crystal & space group & theory & result \\
\hline
Ba2CuZn6Al & R-3m & r2SCAN & heat of formation -0.22 eV atom⁻¹ \\
SrAlSn2 & P21/m & r2SCAN & intraband plasma frequency 4.29 eV; root-mean-square Fermi velocity 9.94 ×10⁵ m/s; interconnect figure of merit ρλ 30.9 ×10⁻¹⁶ Ω m²; lowest free-carrier plasma energy 1.21 eV; plasma frequency along the direction where it is highest 6.05 eV; best-axis ρλ 16.9 ×10⁻¹⁶ Ω m² \\
C$_{20}$H$_{20}$N$_{4}$O$_{18}$Tb$_{2}$ & P$\bar{1}$, No. 2 & r²SCAN+rVV10 & average QTAIM charge of N -1.34 e; average QTAIM charge of H 0.47 e; average QTAIM charge of Tb 2.34 e; average QTAIM charge of C 0.72 e; average QTAIM charge of O -1.28 e \\
EuGa$_{8}$Rh$_{2}$ & Pbam, No. 55 & r2SCAN & heat of formation -0.55 eV atom⁻¹ \\